| formula | space group | case | method | result |
|---|---|---|---|---|
| Hf$_4$CN$_3$ | Pmmm | - | PBEsol | lowest optical phonon at the zone centre (negative if imaginary) 109.3 cm⁻¹; electron-phonon coupling constant λ 0.561; electrons' mean free path at 300 K 7.495 nm |
| Al$_3$P$_2$As | P$\bar{4}$m2 | under 1 GPa | r2SCAN | lowest optical phonon at the zone centre (negative if imaginary) 81.26 cm⁻¹; mean lattice thermal conductivity at 300 K 49.97 W/(m K); lattice thermal conductivity across the c axis at 300 K 59.39 W/(m K); lattice thermal conductivity along the c axis at 300 K 31.12 W/(m K); mean lattice thermal conductivity at 300 K with a single isotope of each element 49.97 W/(m K) |